Computed values

Q: What does DFT (PBEsol) give for the (112̄0) Ta₃HfC₂As₂ surface (space group P3m1, no. 156) (5.0-Å-thick slab)?
A: The surface energy is 2.55 J/m².

Q: What does DFT (PBEsol) give for the (101̄0) facet of Mg₂Si (magnesium silicide) (space group P6̄2m, no. 189) (12.2-Å-thick slab)?
A: The surface energy is 0.97 J/m².